First-principles data

B2GP-PLYP-D3(BJ)//ωB97X-D3(BJ) gives dissociative electron capture by gaseous MoOF4 to give MoF4⁻ and atomic oxygen (remark: not checked against measurements) a thermochemical reaction threshold ΔE(0 K) of 3.73 eV.
ωB97M-V//r²SCAN+rVV10 with a CCSD(T) cluster correction predicts that the etch step (*N)2SiF2 + NH3(g) → (*N)SiF2(NH2) + *NH (NH3 breaking the Si-N back bond; once the site has reacted with 1 HF; the site also has a dative bond to *NH2) on β-Si3N4(0001) with 6.0 NH2 and 6.0 NH per nm² (1.50 nm² cell) (remark: not checked against measurements; other bonds change too) has a ΔE_rxn (separated reactants → product) of -0.65 eV.
HSE06 on r²SCAN geometries gives a Zn atom (bonded to 4 O; 3.79 Å from the defect) at an O vacancy (charge +2; the missing O was bonded to 2 In and 2 Zn; nearest metals Zn at 1.8 Å, In at 2.3 Å, Zn at 2.9 Å, In at 2.9 Å and Zn at 3.2 Å) in amorphous In-Ga-Zn oxide (In:Ga:Zn = 2:1:2) (remark: such values missed their lab check; a learned potential made the glass) a zinc-67 quadrupolar coupling C_Q of 19.4 MHz.
DD-PBE0 on HSE06 geometries gives a ruthenium dopant on a zinc site (Ru_Zn) in zincite (ZnO) (charge +3, spin 1/2, about Cs symmetry, nucleus: Zn with 3 O at 1.89 to 1.96 Å, 3.12 Å from the atom with the most spin) (remark: the isotropic part lacks core polarization) an isotropic part of the zinc-67 hyperfine coupling of 6.35 MHz and an axial component (A∥ − A_iso)/2 of the ⁶⁷Zn hyperfine tensor of 0.64 MHz.
LAK on r²SCAN geometries gives an O atom (bonded to 4 Zn; 3.52 Å from the defect) at interstitial H (charge +1; as a hydroxyl; nearest metals Zn at 2.3 Å, Ga at 2.4 Å, Zn at 2.8 Å, In at 3.0 Å and Ga at 3.1 Å) in non-crystalline InGaZnO4 (remark: such values missed their lab check; a learned potential made the glass; the structure isn't a minimum in HSE06; includes a lasting rearrangement of the glass) a ¹⁷O quadrupolar coupling constant C_Q of 2.96 MHz.
HSE06 hybrid DFT predicts that Li on Hf's site in monoclinic HfO2 [P21/c] (charge -2, spin 1/2, about C1 symmetry, nucleus: O with 1 Li at 1.93 Å and 2 Hf at 1.95 to 2.02 Å, 2.81 Å from the atom with the most spin) (remark: this charge is never the stable one) has a Np↑ − Np↓ in the atom's PAW sphere of 0.014 electrons.
r2SCAN meta-GGA gives the hydrogen-carbon pair (H_i–C_Si) in 3C-SiC (in its lowest form at each charge) (remark: not checked against measurements) a lowest eigenvalue of the elastic dipole tensor in charge state +1, with the Fermi level at the VBM (positive for lattice expansion) of -13.0 eV, a median eigenvalue of Pij for q = +1 and EF = Ev (positive = lattice expansion) of -13.0 eV and a most positive principal value of the elastic dipole tensor for charge state +1, Fermi level pinned at the VBM (positive for an expansive defect) of 11.3 eV.
PBEsol ΔSCF on r²SCAN+rVV10 geometries predicts that a surface Al atom (bonded to 5 O; 1.5 Å below the adsorbate-free surface's top heavy atom; one of 2 alike) beside the adsorbed product of the step HfCl3* → HfCl2* + Cl* (earlier: HfCl4 dissociates at its bond to Cl) on bare α-Al2O3(0001) (coverage 0.73 per nm²) (remark: its lab check passed, but had no case like this; the product may have lower forms) has an Al 2p3/2 chemical shift referenced to the substrate's own Al 2p3/2 line of 0.22 eV.
r²SCAN with HSE06 band edges predicts that substitutional iridium (Ir_C) in diamond (C) has a 0–0 transition energy for hole capture starting from charge state 0 of 3.29 eV, a relaxation energy E_rel (hole capture, initial charge 0) of 0.27 eV, a mean phonon energy Eph for capture of a hole by the 0 charge state of 99 meV, a Huang–Rhys factor (lower bound) for hole capture in the 0 charge state of 2.7, a classical nonradiative hole-trapping barrier (defect charge 0 before capture) of 8.37 eV and a 300 K emission peak width (FWHM) for capture of a VBM hole by the 0 charge state of 0.40 eV.
r²SCAN+rVV10//rev-vdW-DF2 predicts that CH3C(CH)CH3 on Al/Co-terminated CoAl(110) (remark: the same calculation in rev-vdW-DF2 missed its lab check; the slab's lower magnetic state isn't used) has a ΔE_form (ref. CH4(g) and H2(g)) of 2.88 eV.
HSE06 hybrid DFT gives an O vacancy near the interface of orthorhombic Hf0.5Zr0.5O2(100) on amorphous SiO2 (0.3 Å into the orthorhombic Hf0.5Zr0.5O2 from interface 2, at a site bonded to 1 Hf + 1 Si + 1 Zr) (remark: one site in one model) a net spin magnetic moment in charge state -1 of 1 μB, a shortest Si-Hf internuclear distance across the vacancy with the defect in charge state -1 of 2.83 Å and a largest atomic Hirshfeld spin population, on Hf, charge state -1 of 0.33 μB.
HSE06 on r²SCAN geometries gives a Zn atom (bonded to 3 O; to 4 O without the defect; 2.48 Å from the defect) at an O vacancy (charge +2; the missing O was bonded to 4 Zn; nearest metals Zn at 2.4 Å, Zn at 2.5 Å, Zn at 2.5 Å, Zn at 2.7 Å and Zn at 3.6 Å) in amorphous Ga-Zn mixed oxide with a molar Ga-to-Zn ratio of 1:5 (remark: such values missed their lab check; a learned potential made the glass) a zinc-67 quadrupolar coupling C_Q of 57.0 MHz.
RPBE gives Si at the Σ5 (210)[001] symmetric tilt grain boundary in fcc Rh (one solute atom per 0.81 nm²) (remark: the same calculation in r2SCAN missed its lab check) a segregation energy at the preferred site with respect to the substitutional position in bulk Rh (negative = exothermic) of -0.88 eV.
r2SCAN meta-GGA predicts that an N dangling bond (backed by two Si) with added H near the interface of SiO2 on Si3N4 (6.6 Å into the amorphous Si3N4 from interface 2) (remark: one site in one model; shallow levels aren't counted; a lower structure may be missing) has a stable defect charge from VBM to CBM of amorphous Si3N4 of 0.00 e.
ωB97M-V//ωB97X-D3(BJ) predicts that the gas-phase dissociation CHFClI⁺ → CFClI + H⁺ (remark: not checked against measurements) has a D(0 K) of 7.67 eV.
scalar-relativistic LDA gives a two-atom system of uncharged Zn and As in free space (lowest electronic state found, head-on collision, by centre-of-mass energy) (remark: not checked against measurements) a classical turning point at 1 eV of 1.810 Å, a classical turning point at 3 eV of 1.682 Å, a classical turning point at 10 eV of 1.479 Å, a classical turning point at 30 eV of 1.253 Å, a classical turning point at 100 eV of 1.001 Å and a classical turning point at 300 eV of 0.795 Å.
G0W0@r²SCAN + r²SCAN relaxation energies gives an arsenic dopant on a cadmium site (As_Cd) in zinc-blende CdS (remark: a charge may not be stable; an unsure finite-size correction; not converged with the cell's size; not checked against measurements) a triple donor level (3+/2+) above Ev of 0.47 eV.
r²SCAN+rVV10 gives hexafluorobutadiene adsorbed on bare Ir(111) (coverage 0.98 per nm², intact) (remark: this method missed its lab check) an Ead (negative values indicate attraction to the surface) of -3.55 eV.
rev-vdW-DF2 predicts that TiI4(ads) on C54-TiSi2(111) (Si-term., 10.3 Cl/nm² preadsorbed) (1.36 nm² cell) (remark: the surface itself rearranges; the layer rearranges into a lower form than its reference; it may split as it lands; the layer has a lower arrangement that the search missed; may include a further rebuilding of the surface) has a q_Bader(ads) of 0.05 e, a ΔΦ (after minus before adsorption) of -0.05 eV and a highest adsorbate normal-mode frequency (harmonic approximation) of 322 cm^-1.
one-shot HSE06 on r²SCAN+rVV10 orbitals and geometries gives a free-standing (100) film of 6 cation layers cut from rutile (P42/mnm) SnO2 (in-plane lattice relaxed, with areas as cut, bare) (remark: not checked against measurements) an E_surf (mean of both faces) of 1.28 J/m² and a total energy minus that of the bulk rutile (P42/mnm) phase of 404.0 meV per cation.
r2SCAN meta-GGA predicts that an O atom (bonded to 4 In; 3.89 Å from the defect) at interstitial H (charge +1; as a hydroxyl; nearest metals In at 2.6 Å, In at 2.8 Å, In at 2.9 Å, In at 3.2 Å and In at 3.3 Å) in non-crystalline In2O3 (remark: not checked against measurements; a learned potential made the glass; without the cell's charged background, about 0.2 eV higher per unit of positive charge; with the core hole its sign may differ) has an initial-state O 1s core-level binding energy shift relative to the O average in the defect-free film of 0.61 eV and an O 1s binding energy shift without final-state effects, relative to the same atom in the absence of the defect of -0.04 eV.
transition-state theory on rev-vdW-DF2//r²SCAN+rVV10 (no better than guessing on published processes) predicts that the initial uptake of Mo(CO)6 after the inhibitor butanal (100 Pa; a full layer wherever it stays) on bare W(110) versus amorphous Si3N4 with 4.3 NH2 and 4.3 NH per nm² (precursor at 10 Pa) (remark: this method missed its lab check on sticking probabilities; first steps on ideal surfaces, not a film's selectivity; one patch of a glass that a learned potential made; the limits are for a further step that takes 1 s or no time; the slab has a lower form; this approach missed its lab check on selectivity; uptake on W(110) is rough) has a lower bound on the base-10 logarithm of the uptake rate on W(110) relative to Si3N4 at 350 °C of -7.0 and a log10(uptake rate on W(110) / uptake rate on Si3N4) at 350 °C, upper limit of -5.3.
r²SCAN + Boltzmann transport with a constant mean free path predicts that pašavaite (Pd3Pb2Te2) (r2SCAN structure, axes a < c < b) (remark: this method missed its lab check; the bands' parts of the mean Hall coefficient nearly cancel, so unequal scattering could change even its sign) has an ordinary RH (B ∥ a, B → 0, 295 K) of 2.37 ×10⁻¹⁰ m³/C, an ordinary RH (B ∥ b, B → 0, 295 K) of -6.28 ×10⁻¹⁰ m³/C, an initial slope dρ_H/dB of the ordinary Hall resistivity at 295 K for B ∥ c (negative if electron-like) of -6.56 ×10⁻¹⁰ m³/C and an orientation-averaged normal Hall coefficient at 295 K (low field, negative for n-type conduction) of -3.49 ×10⁻¹⁰ m³/C.
rev-vdW-DF2 predicts that Al(CH3CH(CH2)CH3)I2 adsorbed on Al/Sc-terminated Al3Sc(111) (remark: this method missed its lab check on binding energies; some starts fell apart, so it may be short-lived) has a harmonic-oscillator adsorption free energy at 10 Pa, 200 °C of -1.03 eV, a harmonic-oscillator adsorption free energy at 10 Pa, 300 °C of -0.75 eV and a harmonic-oscillator adsorption free energy at 10 Pa, 400 °C of -0.46 eV.
ωB97M-V//ωB97X-D3(BJ) gives gaseous InFI (name: fluoroiodoindium) an In 5s component of the MO emptied upon vertical ionization of 41 %, an I 5p component of the MO emptied upon vertical ionization of 30 %, an In 5p component of the MO emptied upon vertical ionization of 15 %, a F 2p component of the MO emptied upon vertical ionization of 8 %, a fraction of the vertically ionized orbital outside the occupied free-atom shells of 6 % and a root-mean-square radius of the orbital emptied on vertical ionisation of 2.1 Å.
DFT-LDA gives zinc- and hafnium-codoped wurtzite AlN, with 8.33% and 8.33% of cation sites occupied, respectively ((0001) film at -1% biaxial strain, one quasi-random Al40Zn4Hf4N48 cell) (remark: not checked against measurements) a c-axis longitudinal acoustic velocity with piezoelectric stiffening of 9.05 km s⁻¹.
ωB97M-V/C-PCM//B3LYP-D4 predicts that Si–Ge hydrolysis (cluster: SiH(OH)2-GeH3, model for: SiGe, reagent and solvent: water) (3 further explicit waters, in pure water, an alternative to the lowest path found, direct path with no adduct) (remark: this method missed its lab check; ωB97M-V's barriers for Ge and SiGe are far above those from measured etch rates) has a Gibbs energy of activation at 25 °C taken as the largest increase from the reactants or any preceding minimum of 82.6 kJ/mol.
r2SCAN meta-GGA gives one added water molecule (whole or as two hydroxyls) in amorphous In-Ga-Zn oxide (In:Ga:Zn = 4:2:3) (charge 0, as two hydroxyls, with O bonded to Zn at 2.12 Å, In at 2.18 Å, In at 2.21 Å, and O bonded to In at 2.19 Å, In at 2.25 Å, In at 2.43 Å) (remark: a learned potential made the glass) a wavenumber of the highest harmonic normal mode of the defect in a frozen host of 3454 cm^-1 and a mean atoms-in-molecules (AIM) charge of that oxygen of -1.29 e.
RPBE//r²SCAN+rVV10 predicts that the reaction C4H10O3P* + H2 → BuPO3H2 + H* at a full inhibitor layer of butylphosphonic acid (bound by BuPO3H2 → PC4H10O3* + ½ H2; 5.4 per nm²) on clean Cu(111) surface (1.48 nm² cell) (remark: r2SCAN+rVV10 missed its lab check on layers' densities and losses) has a reaction energy from the separated reactants to the adsorbed products of -0.18 eV, an overall energy change of reaction from isolated reactants to isolated products of -1.71 eV and a gaseous product desorption energy of -1.53 eV.
RPBE//rev-vdW-DF2 gives the reaction HF* → F* + H* on Al-terminated θ-CuAl2(001) precovered with 10.9 F per nm² (1.46 nm² cell) (remark: not checked against measurements; the surface itself rearranges; the layer rearranges into a lower form than its reference; the layer has a lower arrangement that the search missed; the search may have missed a lower arrangement of the layer; may include a further rebuilding of the surface) a ΔE_rxn (species adsorbed separately) of -1.68 eV.
r²SCAN+rVV10 with HSE06 band edges predicts that As on Mo's site in 2H-MoSe2 [P63/mmc] (remark: a further charge may be stable; this method missed its lab check) has a minimum stable charge state of -1 e.
RPBE at r²SCAN's lattice predicts that the carbon interstitial (C_i) in alpha-quartz SiO2 (charge -1, C1 symmetry, local vibrational mode: the 2nd highest of 2, an asymmetric Si-C-Si stretch, in a phonon gap) (remark: its lab check passed, but had no case like this) has a mode frequency (harmonic) of 982 cm^-1.